Calculated properties

AgFeF5 (C2/c, no. 15) was studied in r²SCAN+rVV10, where its total magnetic moment per atom equals 0.00 μB/atom.